Task: estimate the r²SCAN result for UBN (Cmcm) (remark: metallic, and in good metals electrons carry most of the heat).
Answer: Pugh ratio (K/G) 1.31, longitudinal sound velocity 5.61 km/s, S-wave velocity V_S 3.45 km/s, average elastic wave velocity v_m 3.81 km/s, Debye temperature (Θ_D) 496 K and minimum lattice thermal conductivity 1.3 W/(m·K)

Task: estimate the r2SCAN+U result for BaNiF4 (Cmc21).
Answer: Pugh ratio (K/G) 2.06, longitudinal sound velocity 4.48 km/s, S-wave velocity V_S 2.43 km/s, average elastic wave velocity v_m 2.71 km/s, Debye temperature (Θ_D) 330 K and minimum lattice thermal conductivity 0.87 W/(m·K)

Q: What does r2SCAN+U give for MgGaTiO4 (P4122)?
A: The Pugh ratio (K/G) is 2.10, the longitudinal sound velocity is 8.14 km/s, the S-wave velocity V_S is 4.39 km/s, the average elastic wave velocity v_m is 4.91 km/s, the Debye temperature (Θ_D) is 665 K and the minimum lattice thermal conductivity is 2.0 W/(m·K).

Q: What does r²SCAN give for GdFeC2 (Amm2) (remark: metallic, and in good metals electrons carry most of the heat)?
A: The Pugh ratio (K/G) is 1.59, the longitudinal sound velocity is 5.92 km/s, the S-wave velocity V_S is 3.46 km/s, the average elastic wave velocity v_m is 3.84 km/s, the Debye temperature (Θ_D) is 489 K and the minimum lattice thermal conductivity is 1.3 W/(m·K).

Task: estimate the r²SCAN result for FeBe12 (I4/mmm) (remark: metallic, and in good metals electrons carry most of the heat).
Answer: Pugh ratio (K/G) 0.95, longitudinal sound velocity 10.6 km/s, S-wave velocity V_S 7.00 km/s, average elastic wave velocity v_m 7.66 km/s, Debye temperature (Θ_D) 1134 K and minimum lattice thermal conductivity 3.4 W/(m·K)

Q: What does r²SCAN give for Sc5Ru4Rh (P4/mmm) (remark: metallic, and in good metals electrons carry most of the heat)?
A: The Pugh ratio (K/G) is 2.52, the longitudinal sound velocity is 5.58 km/s, the S-wave velocity V_S is 2.84 km/s, the average elastic wave velocity v_m is 3.18 km/s, the Debye temperature (Θ_D) is 374 K and the minimum lattice thermal conductivity is 0.97 W/(m·K).

Task: estimate the r²SCAN result for K3(B12H12)I (R-3m).
Answer: Pugh ratio (K/G) 1.70, longitudinal sound velocity 3.91 km/s, S-wave velocity V_S 2.25 km/s, average elastic wave velocity v_m 2.49 km/s, Debye temperature (Θ_D) 324 K and minimum lattice thermal conductivity 0.89 W/(m·K)

Task: estimate the r²SCAN result for Zr3AuAl3Ge2 (P-62m) (remark: metallic, and in good metals electrons carry most of the heat).
Answer: Pugh ratio (K/G) 2.96, longitudinal sound velocity 5.12 km/s, S-wave velocity V_S 2.47 km/s, average elastic wave velocity v_m 2.78 km/s, Debye temperature (Θ_D) 316 K and minimum lattice thermal conductivity 0.82 W/(m·K)